r2SCAN+rVV10 predicts that Bi<sub>2</sub>Pb<sub>12</sub>Se<sub>15</sub> (#166) has a density of 8.09 g/cm³, an energy above competing phases of 3 meV/atom and a cohesive energy of 3.48 eV/atom.
r2SCAN+rVV10 predicts that MgGa(BO3)(CO3) (P2/c) has a density of 4.01 g/cm³ and a cohesive energy of 5.90 eV/atom.
r2SCAN+U predicts that V<sub>3</sub>CaO<sub>8</sub> (#11) has a density of 3.54 g/cm³ and an energy above competing phases of 18 meV/atom.
PBEsol gives Be<sub>2</sub>Co<sub>2</sub>Si (#139) a density of 6.01 g/cm³, an energy above competing phases of 45 meV/atom and a states at Fermi level of 0.50 per eV per atom.
r2SCAN+rVV10 predicts that NbTiTe<sub>4</sub> (#13) has a density of 6.54 g/cm³, an energy above competing phases of 25 meV/atom, a cohesive energy of 4.25 eV/atom and a states at Fermi level of 0.43 per eV per atom.
r2SCAN gives CdPtSc (#63) a density of 10.34 g/cm³, an energy above competing phases of 1 meV/atom, a cohesive energy of 4.48 eV/atom and a states at Fermi level of 0.59 per eV per atom.
r2SCAN+rVV10 predicts that AgLa<sub>3</sub> (#221) has a density of 7.15 g/cm³, an energy above competing phases of 152 meV/atom, a cohesive energy of 3.95 eV/atom and a states at Fermi level of 1.16 per eV per atom.
r2SCAN gives CaB2C14 (Fmm2) a density of 1.95 g/cm³, an energy above competing phases of 38 meV/atom and a cohesive energy of 7.22 eV/atom.
r2SCAN gives BiCa<sub>3</sub>SrTe<sub>3</sub> (#221) a density of 4.83 g/cm³, an energy above competing phases of 120 meV/atom, a cohesive energy of 3.73 eV/atom and a states at Fermi level of 0.58 per eV per atom.
r2SCAN predicts that InHg<sub>2</sub>LiTe<sub>4</sub> (#82) has a density of 6.27 g/cm³, an energy above competing phases of 5 meV/atom and a cohesive energy of 2.23 eV/atom.
r2SCAN predicts that VHfBiO<sub>6</sub> (#18) has a density of 7.68 g/cm³, an energy above competing phases of 30 meV/atom and a cohesive energy of 6.02 eV/atom.
r2SCAN gives Zn<sub>3</sub>Si<sub>2</sub>O<sub>7</sub> (#4) a density of 4.16 g/cm³, an energy above competing phases of 50 meV/atom and a cohesive energy of 5.11 eV/atom.
r2SCAN gives Al<sub>2</sub>AcLaO<sub>6</sub> (#225) a density of 7.65 g/cm³, an energy above competing phases of 7 meV/atom and a cohesive energy of 6.77 eV/atom.
r2SCAN gives Sc<sub>4</sub>SiBiTe<sub>2</sub> (#166) a density of 5.63 g/cm³, an energy above competing phases of 39 meV/atom, a cohesive energy of 4.53 eV/atom and a states at Fermi level of 0.32 per eV per atom.
r2SCAN+rVV10 gives Cs2NiTe2 (C2) a density of 4.83 g/cm³, an energy above competing phases of 72 meV/atom and a cohesive energy of 3.10 eV/atom.
r2SCAN predicts that ErNbRuOs (F-43m) has a density of 13.38 g/cm³, an energy above competing phases of 56 meV/atom and a states at Fermi level of 0.16 per eV per atom.
r2SCAN+rVV10 predicts that Bi<sub>3</sub>PbIn<sub>3</sub>Ni<sub>7</sub>Zr<sub>6</sub>Th (#146) has a density of 9.34 g/cm³, an energy above competing phases of 31 meV/atom and a cohesive energy of 5.08 eV/atom.
r2SCAN gives Ag2CdGeO4 (Pmn21) a density of 6.49 g/cm³, an energy above competing phases of 47 meV/atom and a cohesive energy of 3.80 eV/atom.
PBEsol gives Al<sub>2</sub>CaSiS<sub>6</sub> (#64) a density of 2.38 g/cm³ and an energy above competing phases of 25 meV/atom.
r2SCAN predicts that Ru<sub>2</sub>Si (#225) has a density of 8.77 g/cm³, an energy above competing phases of 299 meV/atom, a cohesive energy of 5.88 eV/atom and a states at Fermi level of 1.05 per eV per atom. In the lab, Ru2Si (orthorhombic, Pnma) shows a density of 9.75 g/cm³.
r2SCAN predicts that Sc<sub>4</sub>Lu<sub>2</sub>SiS<sub>5</sub> (#63) has a density of 5.22 g/cm³, an energy above competing phases of 28 meV/atom, a cohesive energy of 5.59 eV/atom and a states at Fermi level of 0.39 per eV per atom.
r2SCAN+rVV10 predicts that PdBa<sub>2</sub>F<sub>6</sub> (#64) has a density of 5.09 g/cm³, an energy above competing phases of -2 meV/atom and a cohesive energy of 4.86 eV/atom.
r2SCAN gives La2BiO2 (I4/mmm) a density of 7.23 g/cm³, an energy above competing phases of -97 meV/atom and a states at Fermi level of 0.15 per eV per atom.
r2SCAN gives In<sub>4</sub>Na<sub>12</sub>K<sub>4</sub>GeTe<sub>12</sub> (#197) a density of 3.87 g/cm³, an energy above competing phases of 59 meV/atom and a cohesive energy of 2.66 eV/atom.
r2SCAN gives Y5Mg4In17Sn4N30 (P3) a density of 6.04 g/cm³, an energy above competing phases of 50 meV/atom and a cohesive energy of 4.22 eV/atom.
r2SCAN predicts that CoGaAl (Pnma) has a density of 5.87 g/cm³, an energy above competing phases of 95 meV/atom, a cohesive energy of 3.98 eV/atom and a states at Fermi level of 0.44 per eV per atom.
r2SCAN predicts that MoVKO<sub>6</sub> (#9) has a density of 3.52 g/cm³ and an energy above competing phases of 19 meV/atom.
r2SCAN gives TiCo4Be3 (P4/mmm) a density of 6.73 g/cm³, an energy above competing phases of 12 meV/atom, a cohesive energy of 4.62 eV/atom and a states at Fermi level of 0.38 per eV per atom.
r2SCAN predicts that AlYCaSi<sub>2</sub> (#62) has a density of 3.39 g/cm³, an energy above competing phases of 28 meV/atom, a cohesive energy of 4.44 eV/atom and a states at Fermi level of 0.25 per eV per atom.
r2SCAN+D4 predicts that Si<sub>8</sub>Sb<sub>6</sub>As<sub>8</sub>Te<sub>9</sub> (#149) has a density of 5.00 g/cm³ and an energy above competing phases of 16 meV/atom.
r2SCAN predicts that ZnGeTeO<sub>6</sub> (#149) has a density of 6.19 g/cm³, an energy above competing phases of 9 meV/atom and a cohesive energy of 4.17 eV/atom.
r2SCAN predicts that Ta<sub>5</sub>CN<sub>4</sub> (#187) has a density of 14.82 g/cm³, an energy above competing phases of 88 meV/atom, a cohesive energy of 7.79 eV/atom and a states at Fermi level of 0.23 per eV per atom.